Simulation summary

* Mg_Ti at the (011) twin boundary in C54 TiSi$_{2}$, one solute atom per 1.13 nm², with a the shortest axis and c the longest: DFT-r2SCAN (remark: not checked against measurements) energy change on moving the solute from a substitutional site in bulk TiSi$_{2}$ to the most stable segregation site -0.70 eV